Calculated properties

PbTiF5 (C2/c) by r2SCAN+U => magnitude of m$_s$(Ti) with SOC 0.69 Bohr magnetons
CePtSi (I4$_1$md, #109) by DFT-r2SCAN => magnitude of m$_s$(Ce) with SOC 0.83 Bohr magnetons